According to rev-vdW-DF2, the reaction Mo(PhMe)2(g) + 14 H2O2(g) → Mo(s) + 14 CO2(g) + 22 H2(g) (remark: this method missed its lab check, putting depositions too far uphill) has an electronic energy change of the reaction, ΔE of -35.52 eV, a free energy change of the reaction at 200 °C, 1 bar of each gas of -51.47 eV, a free energy change of the reaction at 300 °C, 1 bar of each gas of -53.94 eV and a free energy change of the reaction at 400 °C, 1 bar of each gas of -56.43 eV.